According to r²SCAN on HSE06 geometries, a Ta substitutional on Hf paired with an Al substitutional on Hf (TaHf–AlHf) in o-HfO₂ in Pca2₁, No. 29 (charge -1, spin 1/2, about C1 symmetry, nucleus: Hf with 7 O at 2.08 to 2.26 Å, 3.36 Å from the atom with the most spin) (remark: hardly checked against measurements for such a metal; the electron may be partly the host's own; the isotropic part lacks core polarization) has a Hf-177 isotropic HFCC of 12.2 MHz and a ¹⁷⁷Hf dipolar HFC A_dip (A∥ = A_iso + 2A_dip) of -0.40 MHz.